GW (G0W0 from PBEsol) run on Hf2SnS2Se4 [P3m1] finished: calculated band gap Eg = 1.06 eV
LDA run on Heusler LiPd2Ge finished: mean atomic volume = 13.0 Å³ per atom
r²SCAN run on Ag2Al2STeSe2 [C2, monoclinic], (001)-plane biaxial strain: +1%, cell clamped out of plane finished: frequency of the lowest Γ-point optical mode (negative values denote imaginary frequencies) = 30.59 cm^-1, direction-averaged optical dielectric constant = 6.264, directionally averaged long-wavelength refractive index = 2.503
PBEsol+SOC run on KAg3TiSe4 [P-43m, cubic] finished: frequency of the lowest Γ-point optical mode (negative values denote imaginary frequencies) = 38.75 cm^-1